Computed values

With PBEsol ΔSCF on r²SCAN+rVV10 geometries, we obtain for an F atom (bonded to Ga; accepting an H bond from O; one of 2 alike) of intact adsorbed GaF3 on (101) face of alpha-cristobalite SiO₂ carrying 4.9 hydroxyls per square nanometre as single silanols (coverage = 0.61/nm2) (remark: its lab check passed, but had no case like this) a F 1s core ionization energy (relative to the vacuum level of the surface with no adsorbate, calibrated using one experimental peak) of 691.22 eV.